First-principles data

r2SCAN+rVV10 with HSE06 band edges run on rock-salt NiO(100)/orthorhombic BaGeO₃(001) heterostructure finished: hole barrier from NiO into BaGeO₃ = 2.38 eV, electron barrier from BaGeO₃ into NiO = 1.50 eV